amorphous SiO2 bearing 4.1 OH groups per square nanometer, C atom (in a molecule with no bond to the surface; bonded to O and Ru; C-O 1.17 Å, C-Ru 1.86 Å) of intact adsorbed tricarbonyl(1,3-cyclohexadiene)ruthenium, coverage 0.69 per nm² by HSE06 ΔSCF on r2SCAN+rVV10 geometries (remark: its lab check passed, but had no case like this; one small patch, and a learned potential made the glass; the surface is metastable, as it has a lower form) -> core-level C 1s binding energy (from the vacuum level of the adsorbate-free surface, calibrated to one measured line) 293.20 eV
gaseous GaMe(OtBu), name: (tert-butoxo)(methyl)gallium by r2SCAN-D4//ωB97X-D3(BJ) (remark: not checked against measurements) -> vertical ionization energy 7.28 eV, adiabatic ionization energy 6.34 eV, vertical electron affinity 0.88 eV, adiabatic electron affinity 1.33 eV, anion vertical detachment energy 1.56 eV